DFT results

With r2SCAN on r2SCAN+rVV10 geometries, we obtain for a surface O atom (bonded to 2 Hf, and to Ti of the adsorbate; level with the adsorbate-free surface's top heavy atom; one of 2 alike) beside the adsorbed product of the step TiCl3* → TiCl2* + Cl* (earlier: TiCl4 dissociates at its bond to Cl) on bare (-111) surface of monoclinic HfO<sub>2</sub> (surface concentration Γ = 0.76 nm⁻²) (remark: the product may have lower forms) a ground-state q<sub>Bader</sub>(O) of -1.22 e, a net Bader charge of the core-ionized oxygen atom, core-hole charge included of -0.77 e and a range (max − min) of O 1s shifts over like atoms in the initial-state approximation of 0.09 eV.

Calculations on Rh on Sn's site in rutile SnO2 [P42/mnm] (net spin 1 μB at charge 0 and 0 μB at charge -1) with r²SCAN (remark: this method missed its lab check) yield an E(1-/0) - E<sub>VBM</sub> of 1.65 eV and an E<sub>CBM</sub> - E(1-/0) of 0.13 eV.

With rev-vdW-DF2, we obtain for a bilayer of GaSe-type GaInS2 (S-Ga-In-S from the bottom) on SnSe2 in AbC BccB stacking (sites lettered from the bottom, anions in capitals, strained to a common lattice) (remark: not checked against measurements) a VBM relative to the vacuum level above of -6.262 eV and an E<sub>CBM</sub> − E<sub>vac</sub> (top side) of -5.653 eV.

With RPBE on r2SCAN geometries, we obtain for Be replacing Si in RhSi [Pnma] (chemical-potential range limited by precipitation of the pure elements or by vacancies forming spontaneously, without other compounds as competing phases) (remark: not checked against measurements) a dissolution energy of Be from bulk Be (Rh-rich) of -0.54 eV and a dissolution energy of Be from bulk Be (Si-rich) of 1.04 eV.

With DD-PBE0 on HSE06 geometries, we obtain for a complex of Hf replacing Al and Ca replacing Al in α-Al<sub>2</sub>O<sub>3</sub> (charge +2, spin 1, about C1 symmetry, nucleus: Hf with 6 O at 2.00 to 2.08 Å, part of the defect, 5.36 Å from the atom with the most spin) a net spin within the atom's Voronoi cell of 0.000 electrons.

With TASK, we obtain for interstitial O near the interface of amorphous HfO2 on amorphous In2O3 (1.7 Å into the amorphous HfO2 from interface 2, bonded to 2 In + 1 O at charge +2, bonded to 2 Hf + 1 In at charge -2) (remark: one site in one model; not converged with the cell's size; its depth differs with its charge; the same calculation in HSE06 missed its lab check) a (+2/0) charge transition level above the VBM of amorphous In<sub>2</sub>O<sub>3</sub> of 0.70 eV.

With GGA-PBEsol, we obtain for perovskite SrHfO3 with 1 La for Sr and 1 Na for Sr in 8 formula units (lowest arrangement found, stress-free, space group Pm, pseudocubic axes a ≤ b ≤ c) (remark: not checked against measurements; includes local shifts around the defects) an avg. Hf polar shift ∥ a of 0.000 Å, an average polar shift of Hf in the b direction of 0.009 Å, a mean polar off-centring of hafnium along the c axis of 0.021 Å and a point-charge polarization with formal ionic charges of 5.3 μC/cm2.

Calculations on hexafluoroacetylacetone (enol) adsorbed on a free monolayer of WS2 (coverage 0.72 × 10¹⁴ cm⁻², molecular state) with r2SCAN+rVV10 yield a net charge of the adsorbed species by Bader partitioning of -0.05 e and a vacuum energy level shift on adsorption of 0.03 eV.

With PBEsol ΔSCF on r2SCAN+rVV10 geometries, we obtain for an I atom (in H2ISi; bonded to Si, and to Al of the surface) of reacted SiH2I2 (split into H2ISi (on Al and N) and I (on Al)) on pristine AlN (10-10) facet (surface concentration Γ = 1.08 nm⁻²) (remark: its lab check passed, but had no case like this; other products may be lower) an I 3d5/2 binding energy (referenced to the vacuum level of the adsorbate-free surface, calibrated to one measured line) of 625.31 eV.

With ωB97M-V//r2SCAN+rVV10, we obtain for β-Si<sub>3</sub>N<sub>4</sub>(0001) with 6.0 Si-H and 6.0 NH per nm² and adsorbed OH (coverage 0.67 × 10¹⁴ cm⁻², molecular state) (remark: not checked against measurements; at best metastable, as a reacted form is lower in r2SCAN+rVV10; a bond of the surface opens) an E<sub>slab</sub>+ads − E<sub>slab</sub> − E<sub>ads</sub>,free of -1.03 eV.

With r²SCAN, we obtain for an excess Na atom in non-crystalline Ta<sub>4</sub>N (geometry-optimized from the largest cavities, site average) (remark: a learned potential made the glass) a Bader charge of Na at the saddle point of the lowest-barrier hop of 0.69 e, a Bader volume of Na at the transition state of the easiest hop of 6.9 Å³, an on-site magnetic moment of sodium at the saddle point of the lowest-activation-energy hop of 0 Bohr magnetons and a distance from Na to its nearest atom at the easiest hop's saddle of 2.40 Å.

With r2SCAN with a full core hole, we obtain for an O atom (neighbours Zn at 2.09 Å (which has 4 O), In at 2.11 Å (5 O), In at 2.19 Å (6 O), In at 2.22 Å (5 O); 2.65 Å from the defect) at an O vacancy (charge 0; the missing O was bonded to 2 In and 1 Ga; nearest metals Ga at 1.7 Å, In at 2.0 Å, In at 2.5 Å, Zn at 2.9 Å and In at 3.0 Å) in amorphous InGaZnO<sub>4</sub> cooled from the melt at 270 K/ps (broadened by 1 eV, energy scale aligned to the experimental peak of ZnO) (remark: such values missed their lab check; a learned potential made the glass) an O K-edge onset energy (σ = 0.25 Mb) of 531.26 eV, a center of gravity of the O K-edge absorption from 528 to 548 eV of 538.08 eV, a position of the 1st of 3 absorption peaks at the O K edge of 533.7 eV, an energy position of oxygen K-edge XANES peak 2 of 3 of 535.5 eV and an O K-edge XANES peak position (peak 3 of 3) of 539.9 eV.

With ωB97M-V with measured sublimation enthalpies, we obtain for the reaction MoO2Cl2(g) + 4 CH3OH(g) → Mo(s) + 4 CO(g) + 5 H2(g) + 2 HCl(g) + 2 H2O(g) (remark: this method missed its lab check) a ΔH(298 K) of reaction of 2.92 eV.

With HSE06 at r2SCAN's lattice, we obtain for a complex of an Y vacancy defect and N replacing O in C-type O<sub>3</sub>Y<sub>2</sub> (charge +4, C1 symmetry, local vibrational mode: the 2nd highest of 6) (remark: its lab check passed, but had no case like this) a harmonic vibrational wavenumber of 1437 1/cm.

With r2SCAN+rVV10, we obtain for one Sr atom on a substrate-free 1T-HfS<sub>2</sub> single layer with an isolated S vacancy in the upper atomic plane of S (remark: not checked against measurements; the path didn't fully converge; assumes that the spin changes freely) an activation energy for passing through the sheet from above, starting from the landing site of 3.51 eV and an energy barrier for penetration through the sheet from below, measured from the landing site of 3.05 eV.

With r2SCAN+rVV10, we obtain for Pca2₁ HfO<sub>2</sub> with 6.25% Sn on the cation sites ((001) film, biaxial strain ε = +2%, one Hf<sub>30</sub>Sn<sub>2</sub>O<sub>64</sub> quasirandom cell, lowest-lying unconstrained +P to −P path found, 32 f.u.) a transition-state cell volume normalized per cation site of 34.32 Å³ and a computed VBM–CBM gap (at the transition state) of 4.63 eV.